Computed values

Crystal & Space group & Case & Functional & Remark & Fermi-contact hyperfine coupling a for silicon-29 [MHz] & ²⁹Si anisotropic hyperfine parameter b (with A∥ = a + 2b) [MHz] \\
\hline
4H-SiC & P63mc & S on C's site next to Ti on Si's site, 4H polytype, charge +1, spin 1/2, on the quasi-cubic site of C and the quasi-cubic site of Si, about Cs symmetry, nucleus: Si with 4 C at 1.84 to 1.94 Å, 2.7 Å from the atom with the most spin, mean of 2 alike & r²SCAN on HSE06 geometries & not fully relaxed; the isotropic part lacks core polarization & -21.7 & -1.15 \\